Calculated properties

According to PBE0-D3(BJ), the gas-phase reaction CH3NHCH2CH2N(CH3)CH3 → CH3N(CH3)CHCH2 + CH3NH2 (remark: the same calculation in ωB97M-V missed its lab check on main-group barriers) has an activation enthalpy at 298 K (one step) of 258.2 kJ/mol and an activation entropy at 298 K and 1 bar (one step) of -8 J/(mol K).